Computed values

rhombohedral Al4 Ni1 O8 Zn1 (No. 160); r2SCAN+U and HSE06; strongest infrared line: 488 cm-1; strongest infrared line's intensity: 3203 km/mol; total infrared intensity: 10051 km/mol; highest polar longitudinal frequency: 837 cm-1
orthorhombic Cs1 Te3 Tm1 Zn1 (No. 63), at 300 K; r2SCAN+rVV10; median free path (heat carriers): 17 nm; median speed (heat carriers): 1.4 km/s; median lifetime (heat carriers): 12 ps
orthorhombic Mo2 N6 Sr3 (No. 44); r2SCAN; vibrational free energy (50 K): 63 meV/atom; vibrational free energy (100 K): 61 meV/atom; vibrational free energy (200 K): 49 meV/atom; vibrational free energy (298 K): 29 meV/atom; vibrational free energy (600 K): -68 meV/atom; vibrational free energy (1000 K): -252 meV/atom
CsB3H8 (Cmcm); r2SCAN; highest phonon frequency: 2567 cm-1; highest longitudinal phonon frequency at gamma: 2567 cm-1; mean phonon frequency: 1043 cm-1; Debye temperature of the mean phonon frequency: 2001 K; widest phonon gap: 799 cm-1; zero point energy: 194.0 meV/atom
Li3BN2 (P21/c), electrons; r2SCAN + SOC; Seebeck coefficient at 300 K (doping 1e+18 per cm³): -505 μV/K; Seebeck coefficient at 300 K (doping 1e+19 per cm³): -313 μV/K; Seebeck coefficient at 300 K (doping 1e+20 per cm³): -147 μV/K; Seebeck coefficient at 300 K (doping 1e+21 per cm³): -38 μV/K
tetragonal Ba1 Mn1 O4 Sr1 (No. 107), at 300 K; r2SCAN+U; lattice thermal conductivity within one 100 nm grain (a): 5.7 W/(m K); lattice thermal conductivity within one 100 nm grain (b): 5.7 W/(m K); lattice thermal conductivity within one 100 nm grain (c): 2.2 W/(m K)
trigonal Er2 O2 S1 (No. 164), holes; HSE06; Seebeck coefficient at 900 K (doping 1e+18 per cm³): 725 μV/K; Seebeck coefficient at 900 K (doping 1e+19 per cm³): 527 μV/K; Seebeck coefficient at 900 K (doping 1e+20 per cm³): 329 μV/K; Seebeck coefficient at 900 K (doping 1e+21 per cm³): 137 μV/K
orthorhombic Bi1 F7 Ga2 O1 (No. 44); r2SCAN; powder d: 0.88 pm/V; largest d with pump and harmonic polarised alike: 1.05 pm/V; Miller ratio: 0.216 pm/V
monoclinic O6 Re2 Sb1 (No. 15); r2SCAN + SOC (remark: The undoped crystal's own electrons and holes change the coefficient by 10 μV/K or more up to 10²¹ per cm³ at 300 K, up to 10²¹ at 600 K and up to 10²¹ at 900 K, and the second set's often at heavier doping and lower temperature too. Those values, of which some even have their sign reversed, hang on the overlap, and on giving electrons and holes the same relaxation time. r2SCAN can close a real gap. HSE06 gives these bands no gap); undoped conductivity over relaxation time (300 K): 100 ×10¹⁸ per Ω m s; undoped conductivity over relaxation time (600 K): 99 ×10¹⁸ per Ω m s; undoped conductivity over relaxation time (900 K): 92 ×10¹⁸ per Ω m s
tetragonal H4 K2 Mg1 (No. 139); r2SCAN; vibrational free energy (50 K): 99 meV/atom; vibrational free energy (100 K): 97 meV/atom; vibrational free energy (200 K): 89 meV/atom; vibrational free energy (298 K): 74 meV/atom; vibrational free energy (600 K): 0.0 meV/atom; vibrational free energy (1000 K): -148 meV/atom
MgZnTe2 (Cm); r2SCAN+rVV10; isochoric specific heat at 298 K: 0.275 J/(g K)
orthorhombic Ba1 Cu1 Gd1 Te3 (No. 63); r2SCAN+rVV10; rms displacement along one axis at 298 K (Ba): 0.122 Å; rms displacement along one axis at 298 K (Gd): 0.103 Å; rms displacement along one axis at 298 K (Cu): 0.140 Å; rms displacement along one axis at 298 K (Te): 0.104 Å
Sr2FeO3F (P4/nmm); r2SCAN+U; highest mode slope: 5.0 cm-1/GPa; highest mode Gruneisen parameter: 0.87; least Gruneisen parameter of modes from 50 cm-1: 0.63; bulk modulus: 109 GPa
monoclinic Li2Sn(OH)6·2H2O (No. 14); HSE06; electronic permittivity: 2.49; refractive index: 1.58; birefringence: 0.024; reflectance below the gap: 0.050; electronic polarisability: 12.9 Å³ per formula unit
tetragonal B1 Ni2 (No. 140); r2SCAN; nearest neighbours (B–B): 2.11 Å; nearest neighbours (Ni–B): 2.11 Å
monoclinic Ca2 In1 La1 Se4 (No. 10), at 600 K; r2SCAN+rVV10 (remark: These force constants put the top of the spectrum at 230 cm⁻¹, where frozen waves give 243, so the fit is doubtful); frequency below which heat is carried in 100 nm grains (50%): 45 cm-1; frequency below which heat is carried in 100 nm grains (90%): 115 cm-1
rhombohedral LaCrO3; r2SCAN+U; compliances at 0 K (S11 + S12): 2.72 1/TPa; compliances at 0 K (S13): -1.03 1/TPa; compliances at 0 K (S33): 4.05 1/TPa
Sr4GaTaO8 (Cmmm), holes; r2SCAN + SOC; Seebeck coefficient at 300 K (doping 1e+18 per cm³): 644 μV/K; Seebeck coefficient at 300 K (doping 1e+19 per cm³): 446 μV/K; Seebeck coefficient at 300 K (doping 1e+20 per cm³): 255 μV/K; Seebeck coefficient at 300 K (doping 1e+21 per cm³): 98 μV/K
orthorhombic Mo1 Na2 O8 P1 Tb1 (No. 73); r2SCAN; highest phonon frequency: 1150 cm-1
rhombohedral B9 Mg1 N1 (No. 166), holes; r2SCAN + SOC; Seebeck coefficient at 300 K (doping 1e+18 per cm³): 586 μV/K; Seebeck coefficient at 300 K (doping 1e+19 per cm³): 389 μV/K; Seebeck coefficient at 300 K (doping 1e+20 per cm³): 200 μV/K; Seebeck coefficient at 300 K (doping 1e+21 per cm³): 60 μV/K
monoclinic ZnC4O4·2H2O (No. 15); r2SCAN; rms displacement along one axis at 0 K (Zn): 0.049 Å; rms displacement along one axis at 0 K (H): 0.142 Å; rms displacement along one axis at 0 K (C): 0.065 Å; rms displacement along one axis at 0 K (O): 0.072 Å
trigonal Co1 O8 Re2 (No. 164); r2SCAN+U+rVV10; nearest neighbours (Re–O): 1.71 Å; nearest neighbours (Co–O): 2.04 Å
tetragonal Ag1 In1 Mg2 Se4 (No. 121); r2SCAN+rVV10 and r2SCAN; strongest infrared line: 282 cm-1; strongest infrared line's intensity: 432 km/mol; total infrared intensity: 1692 km/mol; highest polar longitudinal frequency: 317 cm-1
triclinic Ga1 S2 (No. 2), electrons; r2SCAN + SOC; highest power factor over relaxation time (300 K): 11 ×10¹⁰ W/(m K² s); highest power factor over relaxation time (600 K): 30 ×10¹⁰ W/(m K² s); highest power factor over relaxation time (900 K): 50 ×10¹⁰ W/(m K² s)